DFT results

## Mo_Si near the interface of monolayer MoS₂ capped with amorphous SiO₂, site in the amorphous SiO₂ film, 5.3 Å off interface 2, CN = 4 (O)
HSE06+D3(BJ) results
remark: one site in one model; this method missed its lab check
95Mo isotropic hyperfine interaction at the main spin-bearing atom, charge state +1: 97.6 MHz